First-principles data

Within DFT-r2SCAN, Pt$_2$TiSi (112) (space group Cmcm) is found to have a DFT-r2SCAN adsorption energy of atomic fluorine of -1.709 eV.
Within DFT-r2SCAN, InTaO4 (space group Pbcn) is found to have a formation energy per atom of -2.53 eV per atom.
Sc$_3$ZrON$_3$ (space group I-43m) (nonmagnetic calculation) was studied in DFT-r2SCAN, where its V/N equals 11.4 Å^3/atom.
SrCuScSe3 (space group Cmcm) was studied in DFT-r2SCAN, where its net magnetic moment μ equals 0.00 μ_B/atom.
Ti10O13 (space group C2/m) was studied in DFT-r2SCAN, where its V/N equals 10.0 Å^3/atom.
tetragonal TlInTe$_2$ (space group I4/mcm) was studied in an optimally tuned hybrid with spin-orbit coupling, where its theoretical E$_{gap}$ equals 0.87 eV. Measurements on TlInTe2 (I4/mcm) find a band gap of 0.86 eV (indirect).
Within r²SCAN+rVV10, Ag2GeTe2S (space group Cmc21) is found to have a modulus of elasticity in shear of 13 GPa and a tensile modulus of 35 GPa.
CdGa$_2$Se$_2$S$_2$ (space group C2) was studied in r²SCAN+rVV10, where its formation energy per atom equals -0.78 eV per atom.
Within r²SCAN+D4, Zr(HPO3)2 (space group P-3m1) is found to have a formation energy per atom of -2.33 eV per atom.
Within DD-r²SCANH with spin-orbit coupling, GaO (space group Imm2) is found to have a DD-r²SCANH direct–fundamental gap difference E$_g$,dir − E$_g$ of 0.00 eV.
SmRhZn (space group Pnma) was studied in DFT-r2SCAN, where its formation energy per atom equals -0.73 eV per atom.
La$_4$PtO$_8$ (31-1) (space group C2/m) was studied in r²SCAN+U+rVV10, where its surface formation energy equals 1.27 J m-2.
Within r²SCAN+rVV10, the (101) surface of orthorhombic lanthanum chromium oxide is found to have a semilocal ionization energy of 2.95 eV and a semilocal EA of 0.49 eV.
BiWSbO$_6$ (space group C2) was studied in DFT-r2SCAN, where its self-trapped electron level depth equals 0.91 eV and its self-trapping energy of the electron polaron equals 0.18 eV.
HfMoP (space group P-62m) was studied in DFT-r2SCAN, where its theoretical E$_{gap}$ equals 0.00 eV.
Within r²SCAN+U, the (31-1) surface of Ca2V3O8 (space group C2/m) is found to have an adsorption energy for H$_2$O bound to a cationic metal or metalloid centre of -0.93 eV, an adsorption energy for NH$_3$ bound to a cationic metal or metalloid centre of -0.77 eV and an E$_{ads}$(H$_2$O) − E$_{ads}$(NH$_3$) on a metal or metalloid ion of -0.16 eV.
The B interstitial in Hf$_8$C$_2$O (space group C2/m) was studied in DFT-r2SCAN, where its binding energy of a single interstitial B atom equals 0.41 eV, its volume occupied by a single inserted B atom equals 5.8 Å3 and its change in the cell's net magnetic moment due to a single boron interstitial equals 0.00 Bohr magnetons.
P on S's site in NaNbS2 (space group P63/mmc) was studied in the study of a defect (r²SCAN+rVV10, against HSE06's band edges), where its ΔH$_f$ of the defect at E$_F$ = E$_{VBM}$ + E$_g$/2 in its most favorable growth limit equals 0.25 eV.
Within DFT-r2SCAN, GaTi$_3$N$_2$ (space group P6$_3$/mmc) is found to have a calculated density of 5.68 g cm⁻³, an energy relative to competing phases of 21 meV per atom, a cohesive energy E$_c$ of 5.93 eV per atom and a total density of states (TDOS) at E$_F$ of 0.58 per eV per atom.
CdGa$_4$Sb$_4$Se (space group R3m) was studied in HSE06+D3, where its formation energy per atom equals -0.28 eV per atom.
A dilute Ga solute in Ir3Si2 (space group P-3m1) was studied in DFT-PBEsol, where its dilute heat of solution of Ga equals -0.41 eV, its E$_{sol}$(Ga) at the solubility limit equals 0.38 eV and its Ga-induced volume change per dopant atom equals 2.4 Å3.
Within r²SCAN0, Y$_{16}$Al$_{15}$MoO$_{48}$ (space group P-1) is found to have a formation energy per atom of -3.65 eV per atom.
The (100) surface of NiTaO4 (space group I41md) was studied in DFT-r2SCAN, where its valence band maximum below the vacuum level equals 7.44 eV.
Within DFT-r2SCAN, NaRhBi (space group P4/nmm) is found to have a theoretical E$_{gap}$ of 0.00 eV.
A substitutional Cu impurity at the Ge site in ZnBeGe$_2$N$_4$ (space group I-4) was studied in r²SCAN, against HSE06's band edges, where its depth of the donor charge transition level from the CBM equals 3.05 eV, its E$_A$ − E$_V$ equals 1.41 eV and its trap depth of the deepest defect level, relative to the nearest band edge equals 1.41 eV.
Within r²SCAN with independent particles and HSE06's gap, BaSb$_2$O$_6$ (space group P-31m) (gap: HSE06, wavelength: 589, thickness: 500) is found to have a spread in the absorption edge across light polarizations of 0.06 eV, an absorption coefficient at 589 nm of 0.00 per μm, a theoretical maximum solar cell efficiency for a film 500 nm thick of 0.0 %, an ε$_∞$ (IPA) of 3.16 and an Abbe number of 46.2.
Within DFT-PBEsol, MgHf$_3$Fe$_8$ (space group R3m) is found to have a V/N of 13.3 Å^3/atom.
Within the study of adsorption in HSE06 (starting from r²SCAN+rVV10's structures), the (10-1) surface of GdAg3Br6 (space group C2) is found to have an E$_{ads}$ of CO (HSE06) of -0.318 eV.
Si$_3$As$_4$ (311) (space group P-43m) was studied in r²SCAN+rVV10 (remark: may be polar), where its surface formation energy equals 1.02 J m-2.
CdAlSbSe (space group Pmn2$_1$) was studied in DFT-HSE06, where its theoretical E$_{gap}$ equals 1.42 eV.
BaCd$_2$O$_3$ (space group Pmmn) was studied in DFT-HSE06, where its HSE06 minimum same-k energy spacing from the lowest conduction band to the next near the conduction band minimum (up to 5 eV) equals 1.75 eV.
Zr$_5$MoN$_6$ (10-1) (space group C2/m) was studied in RPBE, where its adsorption energy of intact N$_2$ (RPBE) equals -0.64 eV.